Calculated properties

formula  system  theory  remark  harmonic wavenumber (intensity-weighted mean) [cm-1]  harmonic wavenumber with D in place of H [cm-1]
α-cristobalite SiO2(101) slab bearing 4.9 single silanols (≡Si-OH) per square nanometer of surface  band of the skeletal bend at CH bonded to two C and Zr (the lower in wavenumber of 2 such; 2 modes per cell) at the reacting site after the step O-SiMe3* + ZrCp(NMe2)3 → O-Zr(C5H5)(NMe2)2* + SiMe3(NMe2) (earlier: SiMe3(NMe2) binds at O-H and loses NMe2 as HNMe2), in-plane cell area of 1.6 nm²  r²SCAN+rVV10  such values missed their lab check in r2SCAN+rVV10; the product may have lower forms  628  548